DFT results

r2SCAN meta-GGA predicts that a neutral vacant Ga site (Va_{Ga}) in BaGa2Se3S (Ama2) (Ga-rich regime) has a defect formation energy of 4.4 eV.
r2SCAN meta-GGA predicts that AlSi2C2N (Cmc21) has a maximum eigenvalue of the hole effective-mass tensor of 3.79 m0, an energy separation to the next band at the valence band maximum of 0.06 eV, a minimum splitting between the top two valence bands near the VBM of 0.00 eV and an absolute VBM offset between spin channels of 0.00 eV.